compound & symmetry & system & theory & result \\
\hline
N3 V4 & - & (100)-oriented film, ca. 8 Å thick, outermost vanadium exchanged for iron & PBEsol & work function 4.40 eV \\
Au3 Sn2(1 0 0) slab & Fdd2, orthorhombic & 8.6-Å-thick slab & r²SCAN & surface energy 0.47 J/m² \\